At the ωB97X-D3(BJ) level, gaseous MnH2⁻ (quintet, anion of: manganese dihydride) shows a Mn(center)–H(ligand) distance of 1.701 Å and a θ(H–Mn–H) of 180 °.

At the ωB97X-D3(BJ) level, gaseous MnH(CO)4⁺ (quartet, cation of: tetracarbonylhydridomanganese) (remark: a ground state's spin is unsure) shows an interatomic distance d(Mn-H) of 1.564 Å, a shortest Mn–C bond length (central atom to ligand) of 1.988 Å, a maximum centre-to-ligand Mn–C distance of 2.245 Å, a min ∠C-Mn-C of 98 °, a θ<sub>max</sub>(C–Mn–C) of 146 ° and a smallest C–Mn–H valence angle of 78 °.

At the r²SCAN level, the substitutional-interstitial Mn-H pair (Mn on the Cu site) in Cu (#225) (supercell with 108 lattice sites) shows a distance between the manganese and hydrogen atoms in the most energetically favorable arrangement found of 1.93 Å.